First-principles data

Sc2Co3Sn [P6_3/mmc, no. 194] | DFT-r2SCAN | width of hyperbolic range 0.00 eV | mean interband ε2 from 800 to 2500 nm 39
PuSb4O12 [Im-3] | DFT-HSE06 | computed band gap 3.4 eV
LaSc2Cu6 [P6/mmm, no. 191] | DFT-r2SCAN | states at the Fermi level 0.70 per eV per atom
Bi2CuHfS5 [Cmc21] | r2SCAN+rVV10 | states at the Fermi level per eV per atom of its element (Bi 6s) 0.005 | states at the Fermi level per eV per atom of its element (Bi 6p) 0.59 | states at the Fermi level per eV per atom of its element (Cu 3d) 0.029 | states at the Fermi level per eV per atom of its element (Hf 5d) 0.077 | states at the Fermi level per eV per atom of its element (S 3p) 0.065
Sr4GaBi [C2/c, no. 15] | DFT-r2SCAN | log moment slope with log volume 0.34 | hydrostatic bulk modulus 20.5 GPa
C16H16FN3O4 [P-1, no. 2] | r2SCAN+rVV10 | distance to the next valence band 0.00 eV
ErAlGe [Cmcm, no. 63] | DFT-r2SCAN | elastic constant (C11) 180 GPa | elastic constant (C12) 63.4 GPa | elastic constant (C13) 34.4 GPa | elastic constant (C22) 156 GPa | elastic constant (C23) 42.2 GPa | elastic constant (C33) 211 GPa
Zr2Cr4Fe3C3 [C2/c] | DFT-r2SCAN | plasma frequency 1.99 eV | rms Fermi velocity 1.91 ×10⁵ m/s | resistivity times mean free path 25.0 ×10⁻¹⁶ Ω m² | lowest plasma frequency 1.81 eV | highest plasma frequency 2.19 eV | resistivity times mean free path along best axis 20.6 ×10⁻¹⁶ Ω m²